O2 interstitial in amorphous In-Zn oxide with a cation ratio of In:Zn = 1:1, at a site beside a void where it rests at charge 0 as a triplet O2 molecule, with O bonded to no metal, and O bonded to In at 2.41 Å, In at 2.62 Å, Fermi level at the conduction band minimum, against O2 gas by DD-PBE0 (remark: a learned potential made the glass; not checked against measurements, and a related check on crystals missed; without dispersion; one site in one model) -> E^f (q = 0) 1.40 eV, E^f (q = -1) 0.26 eV, E^f (q = -2) 0.01 eV
O_i in amorphous InGaZnO4 with a low mass density of 5.53 g/cm³, site-averaged, EF at the CBM, relative to ½O2 by HSE06 (relaxed in HSE06) (remark: a learned potential made the glass; not checked against measurements, and a related check on crystals missed) -> E^f (q = -1) -0.06 eV, E^f (q = -2) -1.46 eV
CH3CH(CH3)O adsorbed on Si/Ti-terminated C54-TiSi2(131) (axes a < b < c) by optB88-vdW//rev-vdW-DF2 (remark: the same calculation in rev-vdW-DF2 missed its lab check) -> formation energy E_f with respect to gaseous CH4, H2O and H2 0.01 eV
C_Si near the 4H-SiC(11-20)/SiO2 interface, 2.0 Å into the amorphous SiO2 from interface 2, at a site bonded to 1 C + 3 O, Fermi level at the VBM of 4H-SiC, against graphite and Si by hybrid DFT (HSE06) (remark: one site in one model; includes a wider rearrangement of the stack; its depth differs with its charge; not checked against measurements) -> defect formation energy E_f for q = +2 5.66 eV
cyclo[C(CH3)(SiI)CHCHCHCH](ads) on HfSi(210) (Si-terminated, axis convention b < c < a) by RPBE//rev-vdW-DF2 (remark: the same calculation in rev-vdW-DF2 missed its lab check; some starts fell apart, so it may be short-lived) -> formation energy (gas-phase reference states: CH4, SiH4, HI, H2) 6.14 eV
adsorbed Ru(C2H5)Cl(CO)3 on Al/Ru-terminated RuAl(110) by r2SCAN+rVV10//rev-vdW-DF2 (remark: the same calculation in rev-vdW-DF2 missed its lab check; a ligand is bound by another atom than usual; the slab's lower magnetic state isn't used) -> formation energy referenced to solid Ru and gas-phase CH4, H2O, HCl and H2 3.01 eV
interstitial H near the interfaces of the ZrO2/SiO2 stack on Si(001), 0.3 Å into the amorphous SiO2 from interface 4, the lower (001) face of Si against SiO2, bonded to 1 O at charge +1, bonded to 1 Si at charge -1, Fermi level at the VBM of Si, against H2 molecules by HISS (remark: one site in one model; its depth differs with its charge; not checked against measurements) -> defect formation energy E_f for q = +1 0.12 eV, defect formation energy E_f for q = -1 1.54 eV
CH2CH2OH* on CH3-precovered Ru(0001), 5.9 CH3 nm⁻², slab cell with a surface area of 1.02 nm² by optB88-vdW//rev-vdW-DF2 (remark: the same calculation in rev-vdW-DF2 missed its lab check on clean surfaces) -> formation energy E_f with respect to gaseous CH4, H2O and H2 1.36 eV, coverage-induced change in adsorption energy from the clean surface (positive if weaker) 0.14 eV
O2 interstitial in amorphous Ga-Zn oxide with a cation ratio of Ga:Zn = 5:1, next to a void, where at charge 0 it settles as triplet-state O2, both O atoms lacking metal bonds, Fermi level at the bottom of the conduction band, O2 gas as the reference state by hybrid DFT (HSE06) (remark: a learned potential made the glass; not checked against measurements, and a related check on crystals missed; without dispersion; one site in one model) -> E^f (q = 0) 1.09 eV, E^f (q = -1) 0.19 eV, E^f (q = -2) -0.70 eV
CH3NCH adspecies on the Al termination of Ni2Al3(10-11) by r2SCAN+rVV10//rev-vdW-DF2 (remark: the same calculation in rev-vdW-DF2 missed its lab check) -> formation energy E_f with respect to gaseous CH4, NH3 and H2 1.09 eV
CH/TaSi2(10-12) (Si-terminated, Si precoverage 15.7 nm⁻²), slab cell with a surface area of 1.53 nm² by r2SCAN+rVV10//rev-vdW-DF2 (remark: the same calculation in rev-vdW-DF2 missed its lab check on clean surfaces; the surface itself rearranges; the layer rearranges into a higher form than its reference, and a lower one may exist; an adsorbed state may be short-lived; the layer has a lower arrangement that the search missed; the layer is metastable) -> E_f (vs. CH4(g), H2(g)) 0.66 eV, coverage-induced change in adsorption energy from the clean surface (positive if weaker) -0.11 eV
Ni(tmeda)(CH3)Cl adsorbed on Al-terminated NiAl(100), tmeda: tetramethylethylenediamine by optB88-vdW//rev-vdW-DF2 (remark: the same calculation in rev-vdW-DF2 missed its lab check; a bond is so stretched that an adsorbate may be little more than its pieces) -> formation energy referenced to solid Ni and gas-phase CH4, NH3, HCl and H2 2.40 eV
a Ge vacancy near the interface of SiO2 on Si0.75Ge0.25(001) strained to Si, 4.7 Å into the Si0.75Ge0.25 from interface 2, at a site bonded to 1 Ge + 3 Si, Fermi level at the VBM of Si0.75Ge0.25, against Ge by hybrid DFT (HSE06) (remark: one site in one model; a nearby site is lower; a lower state of another sort isn't counted; not checked against measurements) -> defect formation energy E_f for q = 0 3.65 eV
SiH2CH3 on the Si-terminated IrSi(011) surface (axes b < a < c) with a precoverage of 19.1 Ir per nm², slab cell with a surface area of 1.57 nm² by rev-vdW-DF2 (remark: this method missed its lab check on clean surfaces; an adsorbed state may be short-lived) -> formation energy E_f with respect to gaseous CH4, SiH4 and H2 -1.28 eV, coverage-induced change in adsorption energy from the clean surface (positive if weaker) 0.05 eV
Mo(PF3) adsorbate on the mixed molybdenum/nitrogen termination of beta-Mo2N(001) by r2SCAN+rVV10//rev-vdW-DF2 (remark: the same calculation in rev-vdW-DF2 missed its lab check) -> ΔEf [Mo(s), HF(g), PH3(g), H2(g) reference] -1.35 eV
near-interface V_Ga at HfO2/GaAs(110), 1.1 Å into the GaAs from interface 2, the lower (110) face of GaAs against HfO2, at a site bonded to 3 As + 1 O, Fermi level at the VBM of GaAs, against α-Ga by hybrid DFT (HSE06) (remark: one site in one model; the defect moves or rebonds away from this site; a hybrid's energy for a metal is a doubtful reference; not checked against measurements) -> defect formation energy E_f for q = +1 2.59 eV, defect formation energy E_f for q = 0 2.54 eV, defect formation energy E_f for q = -1 2.62 eV
O* on Rh(211) with 5.6 pre-adsorbed Cl* per nm², slab cell with a surface area of 1.07 nm² by r2SCAN+rVV10//rev-vdW-DF2 (remark: the same calculation in rev-vdW-DF2 missed its lab check on clean surfaces; the slab's lower magnetic state isn't used) -> E_f (vs. H2O(g), H2(g)) 0.94 eV, coverage-induced change in adsorption energy from the clean surface (positive if weaker) 0.83 eV
hydrogen interstitial close to the amorphous La2O3/amorphous HfO2 interface, a-La2O3, 5.3 Å from interface 2, neighbours 1 La + 1 O at q = +1, 3 La at q = -1, EF = VBM of a-La2O3, μ from the H2 molecule by HISS (remark: one site in one model; not checked against measurements) -> defect formation energy E_f for q = +1 -3.69 eV
In on Al's site near the interface of Al2O3 on As-terminated In0.5Ga0.5As(001), 5.1 Å into the amorphous Al2O3 from interface 1, the upper As-terminated (001) face of In0.5Ga0.5As against Al2O3, at a site bonded to 5 O, Fermi level at the VBM of In0.5Ga0.5As, against tetragonal In and fcc Al by DFT (r2SCAN) (remark: one site in one model; includes a wider rearrangement of the stack; not checked against measurements) -> defect formation energy E_f for q = -1 5.03 eV
SiH2CH3 adsorbed on Ru/Si-terminated CsCl-type RuSi(110) precovered with 6.2 CO per nm², slab cell with a surface area of 0.97 nm² by r2SCAN+rVV10//rev-vdW-DF2 (remark: the same calculation in rev-vdW-DF2 missed its lab check on clean surfaces) -> formation energy E_f with respect to gaseous CH4, SiH4 and H2 -1.09 eV, coverage-induced change in adsorption energy from the clean surface (positive if weaker) 0.16 eV
interstitial fluorine in amorphous indium zinc oxide (In:Zn = 5:1), site where it relaxes to a fluoride ion in the -1 charge state, d(F–In) = 2.16, 2.24, 2.27 Å, EF = EC, μ_F = ½E(F2) by HSE06 (relaxed in HSE06) (remark: a learned potential made the glass; not checked against measurements; one site in one model; includes a lasting rearrangement of the glass) -> E^f (q = -1) -2.75 eV
an O vacancy near the interface of amorphous HfO2 on amorphous Al2O3, 4.1 Å into the amorphous Al2O3 from interface 1, at a site bonded to 3 Al, Fermi level at the VBM of amorphous HfO2, against O2 molecules by hybrid DFT (HSE06) (remark: one site in one model; a nearby site is lower; a lower state of another sort isn't counted; a lower structure may be missing; not checked against measurements) -> defect formation energy E_f for q = +2 -1.18 eV
single-atom H adsorbate on the Ir(100) facet by rev-vdW-DF2 (remark: this method missed its lab check) -> formation energy w.r.t. H2 gas -0.64 eV
interstitial O in a non-crystalline In-Ga-Zn mixed oxide (In:Ga:Zn = 1:2:1 by moles of metal), at a site where it rests at charge 0 as a peroxide ion, with O bonded to In at 2.11 Å, In at 2.21 Å, and O bonded to Zn at 2.03 Å, Zn at 2.21 Å, In at 2.25 Å, Fermi level at the conduction band minimum, against ½O2 by hybrid DFT (HSE06) (remark: a learned potential made the glass; not checked against measurements, and a related check on crystals missed; one site in one model) -> E^f (q = 0) 0.57 eV, E^f (q = -2) -0.97 eV
near-interface O vacancy in GeO2/Ge(111), 1.4 Å deep in amorphous GeO2 measured from interface 1, site bonded to 2 Ge atoms, Fermi level at the VBM of Ge, O2 molecules as reservoir by hybrid DFT (HSE06) (remark: one site in one model; not converged with the cell's size; not checked against measurements) -> defect formation energy E_f for q = +1 4.51 eV
interstitial O near the interface of amorphous HfO2 on amorphous In2O3, 3.4 Å into the amorphous HfO2 from interface 2, bonded to 3 Hf + 1 O at charge 0, bonded to 3 Hf at charge -2, Fermi level at the VBM of amorphous In2O3, against O2 molecules by HISS (remark: one site in one model; its depth differs with its charge; not checked against measurements) -> defect formation energy E_f for q = -2 6.67 eV
single H trapped at an O vacancy in amorphous In–Ta–O with an In:Ta cation ratio of 5:1, site mean, EF set to the CBM, μ values = ½E(O2) and ½E(H2) by DD-PBE0 (remark: a learned potential made the glass; not checked against measurements; single trapped electrons weren't searched, and may be lower in hybrids) -> E^f (q = +1) 3.55 eV
fluorine interstitial close to the amorphous Al2O3/amorphous InGaZn4O7 interface, 5.3 Å into the amorphous Al2O3 from interface 1, bonded to 2 Al at charge +1, bonded to 1 Al at charge -1, Fermi level at the VBM of amorphous InGaZn4O7, against F2 molecules by HISS (remark: one site in one model; includes a wider rearrangement of the stack; not checked against measurements) -> defect formation energy E_f for q = +1 -2.30 eV, defect formation energy E_f for q = 0 -0.86 eV
CN adsorbed on Al-terminated D023-ZrAl3(110) by rev-vdW-DF2 (remark: this method missed its lab check) -> formation energy E_f with respect to gaseous CH4, NH3 and H2 1.96 eV
interstitial H defect in the near-interface region of an amorphous Al2O3/bixbyite In2O3(001) stack, 1.2 Å into the amorphous Al2O3 from interface 1, bonded to 1 O at charge +1, bonded to 2 In at charge -1, Fermi level at the VBM of bixbyite In2O3, against H2 molecules by hybrid DFT (HSE06) (remark: one site in one model; not checked against measurements) -> defect formation energy E_f for q = +1 -3.44 eV, defect formation energy E_f for q = 0 2.39 eV
HCO on the θ-CuAl2(101) surface terminated by Al and Cu by optB88-vdW//rev-vdW-DF2 (remark: the same calculation in rev-vdW-DF2 missed its lab check; the surface itself rearranges) -> formation energy E_f with respect to gaseous CH4, H2O and H2 1.36 eV
N on Si's site near the interface of pseudomorphic Si0.75Ge0.25 on Si(001), 3.7 Å into the Si from interface 1, at a site bonded to 4 Si, Fermi level at the VBM of Si0.75Ge0.25, against N2 molecules and Si by HISS (remark: one site in one model; not checked against measurements) -> defect formation energy E_f for q = +1 1.66 eV, defect formation energy E_f for q = 0 1.85 eV, defect formation energy E_f for q = -1 2.76 eV